| Crystal | Symmetry | System | experiment | Theory | Remark | Result |
|---|---|---|---|---|---|---|
| rhombohedral Ag-Cu-Al compound Ag2Cu2Al | R3m, rhombohedral | ε_biax = +0.8% in the (0001) plane | - | PBEsol | - | lattice constant a 2.802 Å; lattice constant c 32.05 Å; density 8.453 g/cm³; mean distance to the nearest neighbour 2.603 Å; shortest distance from Cu to its first shell of neighbours 2.506 Å; longest distance from Cu to its first shell of neighbours 2.802 Å |
| tetragonal ordered MgS0.4Se0.4Te0.2 | I-4m2, tetragonal | - | - | mBJ | - | hole mass (harmonic mean over directions) 0.783 m_e |
| orthorhombic NaLaTi2Se6 (sodium lanthanum titanium selenide) | Amm2, orthorhombic | - | - | rSCAN | doubtful: the gap is so narrow that the bands may be crossed or inverted | theoretical smallest direct gap 0.647 eV |
| rhombohedral GaInNSb | R3m, rhombohedral | - | - | SCAN | - | formation energy 0.08 eV/atom |
| tetragonal Co2AgPd2Si5 (cobalt silver palladium silicide) | P4mm, tetragonal | - | - | PET-OMat-S (machine-learned potential) | - | volume 13.5 Å³/atom |
| trigonal Ni-Zn-In-Bi compound NiZnInBi | P3m1, trigonal | - | - | SCAN | - | density of states within about 0.2 eV of the Fermi level 0.373 states/eV per atom; mean Fermi velocity 8.219 10⁵ m/s |
| monoclinic TiNb2TaO8 (titanium niobium tantalum oxide) | Pm, monoclinic | (010) plane strained biaxially by +1.6%, remaining dimensions unchanged | - | r2SCAN | - | mean distance to the nearest neighbour 1.977 Å; shortest distance from Ta to its first shell of neighbours 1.988 Å; longest distance from Ta to its first shell of neighbours 2.047 Å |
| hexagonal ordered Si0.5Ge0.5 | P6_3mc, hexagonal | ε_biax = -4.5% in the (11-20) plane | - | PBEsol | - | strain normal to the (11-20) plane 3.515 % |
| zinc blende GaP | - | - | bulk modulus 89.8 GPa (adiabatic, ultrasonic) | PBE | - | bulk modulus 74 GPa |
| orthorhombic C2GeSn2 | Imm2, orthorhombic | P = 1.5 GPa | - | rev-vdW-DF2 | - | theoretical band gap 0.00 eV |
| monoclinic Pb3S5SeSn3 | Cm, monoclinic | ε_biax = -1.5% in the (001) plane | - | PET-OMat-S (machine-learned potential) | - | energy relative to the unstrained cell 2.689 meV/atom; mean in-plane stress, positive in tension -1.143 GPa |
| ordered W0.5Mo0.5S2 | - | freestanding sheet, in-plane strain: +2%, biaxial | - | Stillinger-Weber (force field) | - | energy relative to the unstrained cell 9.691 meV/atom; mean in-plane stress, positive in tension 2.620 N/m |
| rhombohedral SnHfO3 (tin hafnium oxide) | R-3, rhombohedral | ε_biax = -3% in the (0001) plane | - | rev-vdW-DF2 | - | hole mass (harmonic mean over directions) 0.522 m_e; energy relative to the unstrained cell 20.64 meV/atom; mean in-plane stress, positive in tension -6.381 GPa |
| orthorhombic ordered SrHf0.5Ti0.5O3 | Pmm2, orthorhombic | - | - | PBEsol | - | lattice constant a 4.013 Å; lattice constant b 7.932 Å; lattice constant c 4.073 Å; density 6.374 g/cm³; mean distance to the nearest neighbour 2.081 Å |
| monoclinic GePbS6Si | P2, monoclinic | - | - | SevenNet-l3i5 (machine-learned potential) | - | formation energy -0.13 eV/atom |
| rhombohedral AsS3Tl3 | R3m, rhombohedral | ε_biax = +1% in the (11-20) plane | - | LDA | - | mean electron effective mass 0.32 m_e |